HSE06+D3 predicts that C₈H₁₀N₁₄O₄ [P1̄] has a computed energy gap of 3.16 eV.
HSE06 gives AgBaO₄P [I4̄] a computed energy gap of 4.18 eV.